Task: estimate the r²SCAN ΔSCF result for the O atom (of those within 4 Å) whose 1s level changes most at interstitial H (charge -1) in amorphous InGaZnO_x (In/Ga/Zn molar ratio 1/1/4) (remark: not checked against measurements; a learned potential made the glass; without the cell's charged background, about 0.2 eV higher per unit of positive charge; some sites include a lasting rearrangement of the glass; most sites probably have a lower form).
Answer: chemical shift of the O 1s binding energy with respect to its average in the defect-free film, averaged over the 5 O atoms bound to 1 In and 3 Zn -0.50 eV

Q: What does HSE06 ΔSCF on r²SCAN geometries give for the O atom (of those within 4 Å) whose 1s level changes most at an O vacancy (charge +2) in amorphous-phase InGaZnO4 (remark: not checked against measurements; a learned potential made the glass; without the cell's charged background, about 0.2 eV higher per unit of positive charge; some sites include a lasting rearrangement of the glass)?
A: The mean shift in O 1s core-electron binding energy (ΔCEBE) across the 3 sites whose first coordination shell is 3 In, measured from the O average in the defect-free film is 0.13 eV, the chemical shift of the O 1s binding energy with respect to its average in the defect-free film, averaged over the 7 O atoms bound to 1 In and 2 Ga is 0.52 eV, the avg. ΔBE(O 1s) (8 sites bonded to 1 In + 1 Ga + 1 Zn, vs. mean O BE of the defect-free film) is 0.27 eV and the avg. ΔBE(O 1s) (11 sites bonded to 1 In + 1 Ga + 2 Zn, vs. mean O BE of the defect-free film) is 0.63 eV.

Q: What does HSE06 ΔSCF give for an O atom (bonded to 1 H at 0.98 Å and 1 Ge at 1.76 Å with an angle of 113°; bonded to the added H; 4.6 Å into the amorphous GeO2 from the interface) at interstitial H (charge 0; spin moment 1 μB; 3.7 Å into the amorphous GeO2 from the interface) in a stack of GeO2/Ge(001) (remark: atoms' shifts narrowly missed their lab check; one small model of the interface; the mean of any spin-split line; the H stays a proton, with its electrons on the stack's own atoms)?
A: The O 1s core-level shift relative to the same atom in the defect-free structure is 0.60 eV.

Task: estimate the r²SCAN ΔSCF result for an O atom (bonded to 3 W at 2.01 to 2.19 Å; 3.2 Å from the defect's centre; 1.1 Å outside the electrode's outer plane) at La on Hf's site (2.7 Å into the monoclinic HfO2(010) from the electrode's outer plane) in a stack of monoclinic HfO2(010) between W(110) electrodes with 5.6 more O per nm² (remark: atoms' shifts narrowly missed their lab check; one small model of the interface; includes a wider rearrangement of the stack; atoms move off their sites).
Answer: O 1s core-level shift relative to the same atom in the defect-free structure 0.20 eV

Task: estimate the r²SCAN ΔSCF result for a hydroxyl's O at interstitial H (charge +1) in amorphous Ga-Zn mixed oxide with a molar Ga-to-Zn ratio of 1:2 (remark: a learned potential made the glass; without the cell's charged background, about 0.2 eV higher per unit of positive charge; most sites include a lasting rearrangement of the glass).
Answer: site-averaged O 1s CLS (27 sites, site BE minus mean O BE in the defect-free film) 1.33 eV, minimum ΔEB(O 1s) over 27 sites, referenced to the mean for O in the defect-free film 0.57 eV, O 1s chemical shift with respect to the average O 1s binding energy in the defect-free film, highest of 27 sites 2.35 eV, chemical shift of the O 1s binding energy with respect to its average in the defect-free film, averaged over the 7 O atoms bound to 1 Ga and 1 Zn 1.20 eV, chemical shift of the O 1s binding energy with respect to its average in the defect-free film, averaged over the 6 O atoms bound to 1 Ga and 2 Zn 1.56 eV and mean shift in O 1s core-electron binding energy (ΔCEBE) across the 3 sites whose first coordination shell is 2 Zn, measured from the O average in the defect-free film 0.66 eV

Q: What does PBEsol ΔSCF on r²SCAN geometries give for an O atom (bonded to 1 Al at 1.76 Å and 2 Mo at 2.06 to 2.10 Å; 3.6 Å from the defect's centre; 1.9 Å into the amorphous Al2O3 from the electrode's outer plane) at interstitial C (in the electrode's outer plane) in a stack of amorphous Al2O3 between Mo(110) electrodes with 6.2 more O per nm² (remark: atoms' shifts narrowly missed their lab check; one small model of the interface; the stack has a lower, rebuilt form; includes a wider rearrangement of the stack; the shift's zero is unsure by a few tenths of an eV)?
A: The O 1s binding energy shift with respect to the average in defect-free amorphous Al2O3 at 3–5.5 Å from the metal is -1.48 eV, the initial-state contribution to the O 1s core-level shift relative to the average line 3 to 5.5 Å from the metal in defect-free amorphous Al2O3 is -0.11 eV and the core-hole screening contribution to the O 1s binding energy shift, referenced to the average over sites 3–5.5 Å from the metal in defect-free a-Al2O3 is -1.37 eV.

Task: estimate the r²SCAN ΔSCF result for an O atom (neighbours Ga at 1.79 Å (which has 4 O), In at 2.04 Å (5 O), In at 2.27 Å (4 O); 3.27 Å from the defect) at an O vacancy (charge 0; the missing O was bonded to 2 In and 1 Ga; nearest metals In at 1.7 Å, In at 1.9 Å, Ga at 2.0 Å, In at 3.6 Å and In at 3.8 Å) in amorphous In-Ga mixed oxide with a molar In-to-Ga ratio of 2:1 (remark: not checked against measurements; a learned potential made the glass).
Answer: O 1s binding energy relative to the average for oxygen in the defect-free film -0.53 eV

Task: estimate the HSE06 ΔSCF on r²SCAN geometries result for an O atom (neighbours Ga at 1.76 Å (which has 4 O), Ga at 1.77 Å (4 O); 3.58 Å from the defect) at an O vacancy (charge +2; the missing O was bonded to 3 Ga and 1 Zn; nearest metals Ga at 2.4 Å, Ga at 2.4 Å, Ga at 2.5 Å, Zn at 2.7 Å and Zn at 3.0 Å) in amorphous Ga-Zn mixed oxide with a molar Ga-to-Zn ratio of 2:1 (remark: not checked against measurements; a learned potential made the glass; includes a lasting rearrangement of the glass; without the cell's charged background, about 0.2 eV higher per unit of positive charge).
Answer: O 1s binding energy relative to the average for oxygen in the defect-free film -0.64 eV

Q: What does PBEsol ΔSCF on r²SCAN geometries give for a Nb–H defect pair (Nb_Zr–H_i) in monoclinic O2Zr (charge 0, atom: O with 1 Nb at 1.96 Å and 2 Zr at 2.11 to 2.22 Å, 2.0 Å from the defect) (remark: such values missed their lab check)?
A: The O 1s XPS chemical shift vs. the equivalent site in the defect-free crystal is 0.29 eV and the O 1s core-level shift with respect to the site-averaged pristine bulk value is 0.07 eV.

Task: estimate the LAK ΔSCF on r²SCAN geometries result for an O atom (neighbours Zn at 1.96 Å (which has 4 O), Ga at 2.03 Å (5 O), In at 2.11 Å (6 O), In at 2.29 Å (5 O); 2.42 Å from the defect) at interstitial H (charge -1; as H on metal; nearest metals Ga at 1.7 Å, Zn at 2.2 Å, In at 2.2 Å, Zn at 2.8 Å and In at 3.1 Å) in amorphous InGaZnO_x (In/Ga/Zn molar ratio 1/1/2) (remark: not checked against measurements; a learned potential made the glass; usually not the lowest form at this charge; without the cell's charged background, about 0.2 eV higher per unit of positive charge).
Answer: O 1s binding energy relative to the average for oxygen in the defect-free film -0.56 eV

Task: estimate the r²SCAN ΔSCF on r²SCAN+rVV10 geometries result for an O atom (in C5H7CuO2; bonded to C and Cu; one of 2 alike) of the adsorbed product of the step O-H* + Cu(acac)2 → O-Cu(acac)* + Hacac on α-cristobalite SiO2(101) slab with single (Q3) silanols at a coverage of 4.9 nm⁻² (at a coverage of 0.61/nm²) (remark: not checked against measurements; the product may have lower forms).
Answer: ΔEB(O 1s) relative to O bound to 2 H in H2O(g) -1.97 eV, O 1s binding-energy shift excluding final-state relaxation, relative to O coordinated to 2 H in gaseous H2O 1.40 eV and final-state component ΔE_final of the O 1s shift from O bonded to 2 H in H2O gas -3.37 eV

Task: estimate the PBEsol ΔSCF on r²SCAN geometries result for an O atom (bonded to 1 Si at 1.61 Å and 1 Hf at 2.00 Å with an angle of 141°; bonded to the added Si; 4.1 Å into the monoclinic HfO2(010) from the electrode's outer plane) at Si on Hf's site (3.1 Å into the monoclinic HfO2(010) from the electrode's outer plane) in a stack of (010)-oriented monoclinic HfO2 between two (001)-oriented TiN electrodes (remark: atoms' shifts narrowly missed their lab check; one small model of the interface; the stack has a lower, rebuilt form; includes a wider rearrangement of the stack; the shift's zero is unsure by a few tenths of an eV).
Answer: BE(O 1s) − mean BE(O 1s in defect-free monoclinic HfO2(010), 3–5.5 Å from the metal) 0.68 eV, O 1s binding energy shift due to initial-state effects, taking as reference the mean line 3 to 5.5 Å from the metal in the defect-free monoclinic HfO2(010) film 0.14 eV and final-state relaxation contribution to the O 1s binding energy shift relative to the average for atoms 3 to 5.5 Å from the metal in pristine monoclinic HfO2(010) 0.54 eV

Q: What does PBEsol ΔSCF on r²SCAN geometries give for Co incorporated on the Ge sublattice (Co_Ge) in rutile GeO2 (charge -1, atom: O with 2 Ge at 1.85 to 1.86 Å and 1 Co at 1.89 Å, 1.9 Å from the defect) (remark: such values missed their lab check)?
A: The EB(O 1s) − EB(O 1s, perfect crystal) is -0.76 eV.

Q: What does LAK ΔSCF on r²SCAN geometries give for an O atom (of a hydroxyl; neighbours In at 2.10 Å (which has 6 O), Zn at 2.11 Å (4 O), Zn at 2.43 Å (5 O); H at 0.968 Å; 0.97 Å from the defect) at interstitial H (charge +1; as a hydroxyl; nearest metals Zn at 2.5 Å, In at 2.6 Å, Zn at 2.6 Å, Zn at 2.6 Å and In at 3.0 Å) in amorphous In-Zn mixed oxide with a molar In-to-Zn ratio of 1:2 (remark: a learned potential made the glass; includes a lasting rearrangement of the glass; without the cell's charged background, about 0.2 eV higher per unit of positive charge)?
A: The O 1s binding energy relative to the average for oxygen in the defect-free film is 1.50 eV.

Task: estimate the r²SCAN ΔSCF result for an O atom (bonded to 2 Si at 1.61 to 1.67 Å with an angle of 126°; 2.4 Å from the defect's centre; 3.4 Å into the amorphous SiO2 from the electrode's outer plane) at an O vacancy (1.7 Å into the amorphous SiO2 from the electrode's outer plane) in a stack of amorphous SiO2 between W(110) electrodes with 1.8 more O per nm² (remark: atoms' shifts narrowly missed their lab check; one small model of the interface; the stack has a lower, rebuilt form).
Answer: O 1s core-level shift relative to the same atom in the defect-free structure -0.80 eV

Q: What does HSE06 ΔSCF on r²SCAN geometries give for an O atom (of a hydroxyl; neighbours In at 2.05 Å (which has 4 O), In at 2.18 Å (6 O); H at 0.978 Å; 0.98 Å from the defect) at interstitial H (charge -1; as a hydroxyl; nearest metals In at 2.7 Å, In at 2.7 Å, In at 2.9 Å, In at 3.3 Å and In at 3.3 Å) in amorphous In-Zn oxide (In:Zn = 5:1) (remark: a learned potential made the glass; metals trap two of the electrons, and in HSE06 such forms are almost never as stable as charge +1; includes a lasting rearrangement of the glass; without the cell's charged background, about 0.2 eV higher per unit of positive charge)?
A: The O 1s binding energy relative to the average for oxygen in the defect-free film is 1.59 eV.